Simulation summary

At the HSE06+D3(BJ) level, AsSeCl in P2_1/m shows an E_f of -0.4 eV per atom.
At the PET-OMat-S (machine-learned potential) level, ZrMo2C in P63/mmc (remark: doubtful: the cell is unstable against strain in DFT) shows an elastic stiffness c11 of 201.3 GPa, an elastic stiffness c12 of 226.9 GPa, an elastic stiffness c13 of 113.8 GPa, an elastic stiffness c33 of 283.8 GPa and an elastic stiffness c44 of 17.00 GPa.